Computed values

DFT-r2SCAN predicts that an In atom (bonded to 5 O; 2.52 Å from the defect) at interstitial H (charge +1; as a hydroxyl; nearest metals In at 2.5 Å, Ga at 2.6 Å, Ga at 2.7 Å, Zn at 2.7 Å and In at 3.0 Å) in InGaZnO₄ in the amorphous phase (remark: not checked against measurements; a learned potential made the glass; without the cell's charged background, about 0.2 eV higher per unit of positive charge; with the core hole its sign may differ) has an In 1s binding energy shift without final-state effects, relative to the In average in the defect-free film of 0.31 eV and an initial-state In 1s core-level binding energy shift relative to the same atom in the defect-free structure of 0.48 eV.
DFT-r2SCAN predicts that an In atom (bonded to 5 O; 2.79 Å from the defect) at interstitial H (charge -1; as a hydroxyl; nearest metals Zn at 2.5 Å, Zn at 2.6 Å, In at 2.6 Å, In at 2.8 Å and Ga at 2.8 Å) in amorphous phase of In-Ga-Zn-O with 2:1:1 cation stoichiometry (remark: not checked against measurements; a learned potential made the glass; metals trap two of the electrons, and in HSE06 such forms are almost never as stable as charge +1; includes a lasting rearrangement of the glass; without the cell's charged background, about 0.2 eV higher per unit of positive charge; with the core hole its sign may differ) has an In 1s binding energy shift without final-state effects, relative to the In average in the defect-free film of 0.10 eV and an initial-state In 1s core-level binding energy shift relative to the same atom in the defect-free structure of 0.18 eV.